When an O atom (bonded to 1 In, 2 Ga and 1 Zn at 1.94 to 2.24 Å) in amorphous InGaZnO4 (defect-free, quenched sample 1) is calculated with r2SCAN meta-GGA (remark: such values missed their lab check; a learned potential made the glass), the NQCC C_Q for ¹⁷O is 2.40 MHz and the asymmetry ηQ of the quadrupole coupling tensor is 0.26.